First-principles data

[MACE-MPA-0 (machine-learned potential)] MnSb₂ (I4/mcm): elastic constant C44 = 16.54 GPa, Poisson's ratio (Hill average) = 0.279, longitudinal speed of sound in a polycrystal = 3.251 km/s, transverse speed of sound in a polycrystal = 1.800 km/s, elastic Debye temperature = 217.6 K
[PET-OMat-S (machine-learned potential)] TiN (P6̄m2): lowest optical phonon at the zone centre (negative if imaginary) = 501.9 cm⁻¹
[r²SCAN] GeSbO2I (I4mm): electron effective mass = 0.28 electron masses
[r²SCAN] PtPdIr₈ (P4/m) (remark: without LO-TO splitting): highest zone-center phonon = 207 cm⁻¹
[HSE] InLa₂CaN (P4/mmm): density of states within about 0.2 eV of the Fermi level = 0.229 states/eV per atom, shear modulus (Hill average) = 47.93 GPa, Young's modulus (Hill average) = 115.8 GPa, elastic constant C11 = 132.0 GPa, elastic constant C12 = 40.31 GPa, elastic constant C13 = 36.58 GPa
[HSEsol] FeLu₃Sb (Pm3̄m): elastic Debye temperature = 181.4 K
[DD-r²SCANH+SOC] Cs₂SiP₂ (Ibam), on the lattice of Cs2GeP2: calculated smallest direct gap = 2.986 eV
[r²SCAN] MgAgRbCl₄ (I4mm), on the lattice of RbKMgCl4 (remark: without LO-TO splitting): highest zone-center phonon = 325 cm⁻¹
[GGA-PBEsol] ScAuTe2 (R-3m): lowest optical phonon at the zone centre (negative if imaginary) = 43.21 cm⁻¹
[MACE-MPA-0 (machine-learned potential)] TiMo2 (Fd-3m): formation energy = 0.02 eV per atom
[GGA-PBEsol] KBiF6 (P312) (remark: without LO-TO splitting): highest zone-center phonon = 541 cm⁻¹
[HSE] LaGe₅ (Immm), +2.25% biaxial strain in the (100) plane (remark: without LO-TO splitting): highest zone-center phonon = 209 cm⁻¹